[Ga(HP2O7)(OH)(H2O)3]⁻ in aqueous solution, octahedral, singlet, ligand bound by 2 phosphoryl O, protonated at phosphoryl O; ligand, in any protonation state: pyrophosphate / ωB97M-V/SMD//B3LYP-D4 with 12 explicit outer waters / sum of IAO charges on the outer-shell water molecules -0.07 e
[Pb(HO2)(H2O2)(OH)(H2O)](aq), seesaw, singlet, ligand bound by 1 O and 1 OH, protonated at O ×2 and coordinated O; ligand, in any protonation state: peroxide / ωB97M-V/SMD//B3LYP-D4 with 12 explicit outer waters / sum of IAO charges on the outer-shell water molecules -0.14 e
[Ni(H2PO4)2(H2O)4](aq), octahedral, triplet, ligand bound by 2 phosphoryl O, protonated at phosphoryl O ×4; ligand, in any protonation state: phosphate / ωB97M-V/SMD//B3LYP-D4 with 12 explicit outer waters / sum of IAO charges on the outer-shell water molecules 0.24 e
[IrCl3(H2O)3](aq), singlet octahedral complex / ωB97M-V/SMD//B3LYP-D4 with 12 explicit outer waters / sum of IAO charges on the outer-shell water molecules 0.26 e
[Nb(C6H6O7)(OH)3](aq), octahedral, singlet, ligand bound by 1 alcohol O and 2 carboxyl O, protonated at carboxyl O ×2; ligand, in any protonation state: citrate / ωB97M-V/SMD//B3LYP-D4 with 12 explicit outer waters / sum of IAO charges on the outer-shell water molecules 0.21 e
[GeF(OH)5]2− in water, singlet octahedral complex / ωB97M-V/SMD//B3LYP-D4 with 12 explicit outer waters / sum of IAO charges on the outer-shell water molecules -0.67 e
aqueous [SiF4(OH)2]²⁻, octahedral, singlet / ωB97M-V/SMD//B3LYP-D4 with 12 explicit outer waters / sum of IAO charges on the outer-shell water molecules -0.46 e
Co(C2F3O2)(H2O)5⁺ (aq), octahedral, quartet, ligand bound by 1 carboxyl O; ligand, in any protonation state: trifluoroacetate / ωB97M-V/SMD//B3LYP-D4 with 12 explicit outer waters / sum of IAO charges on the outer-shell water molecules 0.28 e